Computed values

| formula | case | functional | remark | one-third of the trace of the ¹⁷O hyperfine tensor [MHz] | principal ¹⁷O hyperfine coupling constant of smallest magnitude [MHz] | principal ¹⁷O hyperfine coupling constant of intermediate magnitude [MHz] | ¹⁷O hyperfine tensor eigenvalue of greatest magnitude [MHz] |
|---|---|---|---|---|---|---|---|
| a-InGaZnO4 | O atom (neighbours Ga at 1.83 Å (which has 3 O), Ga at 1.87 Å (4 O), Zn at 2.12 Å (4 O); 2.51 Å from the defect) at an O vacancy holding one H (charge 0; as H on metal; the missing O was bonded to 1 In, 1 Ga and 2 Zn; nearest metals Zn at 2.0 Å, Zn at 2.0 Å, Ga at 2.5 Å, In at 2.6 Å and Ga at 3.3 Å) | r2SCAN | not checked against measurements; a learned potential made the glass; this form is never the stable one in HSE06 | -61.3 | -44.1 | -44.8 | -94.9 |